DFT results

[r2SCAN] Tm4Ni2InGe4 (C2/m): average screening contribution to the Ni 2p3/2 shift = -0.09 eV
[r2SCAN] LaNiP (P63/mmc, No. 194), element: Ni: average screening contribution to the Ni 2p3/2 shift = -0.02 eV
[r2SCAN] TiNiPt2 (P4/mmm, No. 123), element: Ni: average screening contribution to the Ni 2p3/2 shift = -0.29 eV
[r2SCAN] NiRuIr2 (I4/mmm), element: Ni: average screening contribution to the Ni 2p3/2 shift = -0.53 eV
[r2SCAN] Ni3N (P6322, No. 182), element: Ni: average screening contribution to the Ni 2p3/2 shift = -0.27 eV